{"formula": "CuAu-I ordered InGaAs2", "sg": "P-4m2", "case": "Zn on Ga's site, In and Ga in alternate (001) planes (the real alloy is mostly random), charge -1, atom: Ga with 4 As at 2.44 to 2.49 Å, 4.2 Å from the defect", "xc": "r²SCAN ΔSCF", "remark": "such values missed their lab check, which had only other elements; one k-point can split like atoms by about 0.3 eV", "change in gallium 2p binding energy from its perfect-crystal value [eV]": -0.26, "Ga 2p initial-state CLS vs. defect-free bulk [eV]": -0.26, "screening contribution to the Ga 2p binding-energy shift with respect to the pristine crystal [eV]": 0.00}